Task: estimate the r2SCAN result for TaNbPd2 (P4mm).
Answer: D(E) averaged from about 0.2 eV below to about 0.2 eV above E_F 0.644 states/eV per atom and mean Fermi speed 4.128 10⁵ m/s

Task: estimate the PBEsol result for Hf2ZrCN2 (P3m1) (ε = +3% along [11-20], all other strain components zero).
Answer: D(E) averaged from about 0.2 eV below to about 0.2 eV above E_F 0.273 states/eV per atom, strain energy 15.60 meV/atom and longitudinal stress in uniaxial tension (+) or compression (−) 13.60 GPa

Q: What does optB88-vdW give for MoV2S6 (R-3) (uniaxial [11-20] strain of +0.8%)?
A: The D(E) averaged from about 0.2 eV below to about 0.2 eV above E_F is 0.655 states/eV per atom.

Q: What does PBEsol give for V4GaC2P (P-6m2)?
A: The D(E) averaged from about 0.2 eV below to about 0.2 eV above E_F is 0.501 states/eV per atom, the G_VRH is 142.3 GPa, the E_Hill is 348.2 GPa, the C11 is 369.1 GPa, the C12 is 96.53 GPa and the C13 is 152.0 GPa.

Q: What does PBEsol give for Ta2AlC MAX phase (P63/mmc)?
A: The D(E) averaged from about 0.2 eV below to about 0.2 eV above E_F is 0.339 states/eV per atom.

Task: estimate the vdW-DF-cx result for TiWP (Pmmn).
Answer: D(E) averaged from about 0.2 eV below to about 0.2 eV above E_F 0.623 states/eV per atom

Q: What does HSE06 give for Nb5Ni (Cmmm) (at 20 GPa)?
A: The D(E) averaged from about 0.2 eV below to about 0.2 eV above E_F is 0.659 states/eV per atom.

Task: estimate the r2SCAN+SOC result for VWC (P31m).
Answer: D(E) averaged from about 0.2 eV below to about 0.2 eV above E_F 0.507 states/eV per atom